Calculated properties

crystal, space group, case, functional, result
LiRuO₃, No. 12, "Ru_{Li}⁰ defect, 30-atom cell", optB88-vdW, DOS within ~0.4 eV of EF 0.533 states/eV per atom
Ir₂Co₅Ni₃, No. 8, "Vac_{Ni}⁰ defect (site 2 of 3), 30-atom cell", GGA-PBEsol, DOS within ~0.4 eV of EF 1.259 states/eV per atom; spin polarization P close to the Fermi level -27.37 %; total spin magnetic moment of the cell 30.66 μ_B; maximum spin magnetic moment on a single atom 1.759 μ_B
Ta5Rh, Cmmm, "neutral Ta vacancy (next to 4 Rh and 4 Ta), 36-atom cell", r²SCAN, DOS within ~0.4 eV of EF 0.829 states/eV per atom
CaRhAl₁₁, No. 2, -, GGA-PBEsol, DOS within ~0.4 eV of EF 0.374 states/eV per atom
Zr₂TiSn, No. 123, "Hf_{Zr} defect, 1 in 16", GAM, DOS within ~0.4 eV of EF 1.357 states/eV per atom
TiMo₃N₄, No. 194, -, r²SCAN, DOS within ~0.4 eV of EF 0.446 states/eV per atom
Ca2Zn3In, Cm, -, GGA-PBEsol, DOS within ~0.4 eV of EF 0.483 states/eV per atom
RhPd₈, No. 139, -, vdW-DF-cx, DOS within ~0.4 eV of EF 1.812 states/eV per atom
Cu4PbGeS4Se2, Cm, -, r²SCAN, DOS within ~0.4 eV of EF 0.317 states/eV per atom; enthalpy of mixing ΔH_mix from the Imm2 end members Cu₂GeS₂Se and Cu₂PbS₂Se 12.16 meV per atom
Sr2Rh4GeSb3, P-4m2, "neutral Rh vacancy (site 1 of 3), 30-atom cell", r²SCAN, DOS within ~0.4 eV of EF 0.575 states/eV per atom
strontium disilicide (SrSi₂), No. 166, "Ba_{Sr} defect, 1 in 8", GGA-PBEsol, DOS within ~0.4 eV of EF 0.219 states/eV per atom
Co8Pt, I4/mmm, "neutral H interstitial, 27-atom cell", r²SCAN+rVV10, DOS within ~0.4 eV of EF 0.784 states/eV per atom; spin polarization P close to the Fermi level -68.85 %; total spin magnetic moment of the cell 46.24 μ_B; maximum spin magnetic moment on a single atom 2.006 μ_B